{"compound": "beta1-trinickel silicide", "system": "substitutional ruthenium on the nickel site (Ru_{Ni}), 1 in 24", "method": "PBEsol", "substitution energy [eV]": 1.05}
{"compound": "Zr2Co2Sn", "space_group": "P4/mbm", "method": "PET-OMat-S (machine-learned potential)", "bulk modulus [GPa]": 132}
{"compound": "CdGa₁₃N₄P₁₀", "space_group": "C2", "method": "r2SCAN", "lattice constant a [Å]": 5.190, "lattice constant b [Å]": 36.66, "lattice constant c [Å]": 5.190}
{"compound": "Rh₂In₃(0001) slab", "space_group": "P3̄m1", "system": "10.9 Å film", "method": "PET-OMAD-S (machine-learned potential)", "surface energy [J/m2]": 1.10}
{"compound": "Ir₅ZnAl₄(101) slab", "space_group": "P4/mmm", "system": "11.7 Å film", "method": "r2SCAN", "mean distance to the nearest neighbour [Å]": 2.503, "distance between the film's outermost nuclei [Å]": 10.91, "shortest distance between two atoms [Å]": 2.431}
{"compound": "NbW₂S₄Te₂", "space_group": "Cm", "system": "two-dimensional crystal, 1 layer", "method": "HSEsol", "work function [eV]": 5.61}
{"compound": "Y₂Ru₂BSi₂", "space_group": "C2/m", "system": "substitutional chlorine on the boron site (Cl_{B}), 1 in 4", "method": "optB88-vdW", "remark": "doubtful: it includes the strain energy of another functional's geometry", "substitution energy [eV]": 0.84}
{"compound": "MgYPt₄Al₂", "space_group": "R3̄m", "method": "r2SCAN+D3(BJ)-ATM", "remark": "doubtful: it includes the strain energy of another functional's geometry", "energy of formation [eV/atom]": -1.09}
{"compound": "ordered Zr₄PtIn₁.₅Ga₁.₅", "space_group": "I4/mmm", "method": "HSE06", "theoretical band gap [eV]": 0.00}
{"compound": "Rh₄CuAl₃", "space_group": "Pmmm", "system": "substitutional platinum on the rhodium site (Pt_{Rh}) (next to 8 Al and 6 Rh), 1 in 16", "method": "HSE06", "density of states within about 0.4 eV of the Fermi level [states/eV per atom]": 0.261}
{"compound": "In₄Al₃As₆Sb", "space_group": "Cm", "system": "substitutional lead on the indium site (Pb_{In}) (site 1 of 4), 1 in 12", "method": "HSE06", "theoretical widest gap near the Fermi level [eV]": 0.281, "theoretical gap between filled and empty levels [eV]": 0.000}
{"compound": "BaRuCoO₅", "space_group": "C2/c", "system": "neutral vacant barium site (Va_{Ba}), 32-atom cell, from the pure elements", "method": "HSE06", "remark": "doubtful: it includes the strain energy of another functional's geometry", "defect formation energy [eV]": 9.57}
{"compound": "Mg₂Ir₅ZnB₂", "space_group": "P4/mbm", "method": "HSE06", "remark": "doubtful", "density of states within about 0.4 eV of the Fermi level [states/eV per atom]": 0.230}
{"compound": "V2Te", "space_group": "P4/nmm", "system": "N substituting for Te, 1 in 8", "method": "r2SCAN+SOC", "remark": "doubtful: it includes the strain energy of another functional's geometry", "substitution energy [eV]": -1.63}
{"compound": "YMoO₃(100) slab", "space_group": "Pnma", "system": "5.9 Å film", "method": "PBEsol", "remark": "not the ground state; doubtful: the cells may be in different spin or electronic states, so their differences needn't come from the stated change", "net moment [μB/atom]": 0.00}
{"compound": "hafnium dodecaboride (HfB₁₂)", "space_group": "Fm3̄m", "system": "(001) surface plane, 3.7 Å film", "method": "r2SCAN", "work function [eV]": 6.08}